{"compound": "PbGeCS", "space_group": "P3m1", "system": "-1.5% biaxial strain in the (0001) plane, other dimensions held", "method": "PBE+D3(BJ)", "remark": "doubtful", "electronic DOS in a window of about ±0.2 eV centered on the Fermi energy [states/eV per atom]": 0.141}
{"compound": "HfTi2IrSi4 (hafnium titanium iridium silicide)", "space_group": "No. 6", "system": "+2.4% biaxial strain in the (001) plane, other dimensions held", "method": "r²SCAN", "electronic DOS in a window of about ±0.2 eV centered on the Fermi energy [states/eV per atom]": 0.475, "mean in-plane stress (negative in compression) [GPa]": 8.521}
{"compound": "Fe2SeTe", "space_group": "No. 99", "system": "-3.6% biaxial strain in the (001) plane, other dimensions held", "method": "rev-vdW-DF2", "electronic DOS in a window of about ±0.2 eV centered on the Fermi energy [states/eV per atom]": 0.681, "mean carrier speed at the Fermi energy [10⁵ m/s]": 3.005, "DOS spin polarization near E_F [%]": -0.44, "highest spin moment of any atom [μB]": 1.820, "energy relative to the unstrained structure [meV per atom]": 32.57, "mean in-plane stress (negative in compression) [GPa]": -8.187}
{"compound": "WC-type MoN", "space_group": "No. 187", "system": "+2.4% biaxial strain in the (0001) plane", "method": "rSCAN", "electronic DOS in a window of about ±0.2 eV centered on the Fermi energy [states/eV per atom]": 0.556, "mean carrier speed at the Fermi energy [10⁵ m/s]": 6.112, "energy relative to the unstrained structure [meV per atom]": 22.82, "mean in-plane stress (negative in compression) [GPa]": 15.18}
{"compound": "ZrPb2O", "space_group": "Cmmm", "method": "PBE", "electronic DOS in a window of about ±0.2 eV centered on the Fermi energy [states/eV per atom]": 0.622}
{"compound": "NbW2Ge3Si3", "space_group": "No. 107", "method": "LDA", "electronic DOS in a window of about ±0.2 eV centered on the Fermi energy [states/eV per atom]": 0.257}
{"compound": "intermetallic GaAl7", "space_group": "No. 123", "method": "WC", "remark": "doubtful", "electronic DOS in a window of about ±0.2 eV centered on the Fermi energy [states/eV per atom]": 0.371}
{"compound": "bct Sn", "space_group": "No. 139", "system": "-2.4% biaxial strain in the (110) plane", "method": "LDA", "electronic DOS in a window of about ±0.2 eV centered on the Fermi energy [states/eV per atom]": 0.518, "mean carrier speed at the Fermi energy [10⁵ m/s]": 15.54, "mean in-plane stress (negative in compression) [GPa]": -1.248}
{"compound": "In2AlN2Sb", "space_group": "No. 156", "method": "PBE", "remark": "doubtful", "electronic DOS in a window of about ±0.2 eV centered on the Fermi energy [states/eV per atom]": 0.235}
{"compound": "δ-TiN", "system": "+2.4% biaxial strain in the (111) plane", "method": "PBEsol", "electronic DOS in a window of about ±0.2 eV centered on the Fermi energy [states/eV per atom]": 0.423, "mean carrier speed at the Fermi energy [10⁵ m/s]": 6.947, "energy relative to the unstrained structure [meV per atom]": 18.28, "mean in-plane stress (negative in compression) [GPa]": 12.94}
{"compound": "ThCr2Si2-type LaPd2As2", "method": "PBE", "electronic DOS in a window of about ±0.2 eV centered on the Fermi energy [states/eV per atom]": 0.338}
{"compound": "PbSi3C3Sn", "space_group": "P3m1", "method": "LDA", "remark": "doubtful", "electronic DOS in a window of about ±0.2 eV centered on the Fermi energy [states/eV per atom]": 0.212}
{"compound": "In2GaS4 (indium gallium sulfide)", "space_group": "No. 156", "method": "PBE+D3(BJ)", "electronic DOS in a window of about ±0.2 eV centered on the Fermi energy [states/eV per atom]": 0.425}
{"compound": "HfTiSe3Te", "system": "sheet", "method": "PBEsol", "remark": "doubtful", "electronic DOS in a window of about ±0.2 eV centered on the Fermi energy [states/eV per atom]": 0.275}
{"compound": "Ru2Cl5Br", "space_group": "No. 38", "system": "+3% biaxial strain in the (001) plane", "method": "rev-vdW-DF2", "electronic DOS in a window of about ±0.2 eV centered on the Fermi energy [states/eV per atom]": 0.830, "mean in-plane stress (negative in compression) [GPa]": 1.822}
{"compound": "intermetallic FeCo3", "space_group": "No. 25", "method": "PBE", "electronic DOS in a window of about ±0.2 eV centered on the Fermi energy [states/eV per atom]": 1.107, "mean carrier speed at the Fermi energy [10⁵ m/s]": 2.208, "DOS spin polarization near E_F [%]": -72.43, "highest spin moment of any atom [μB]": 2.546}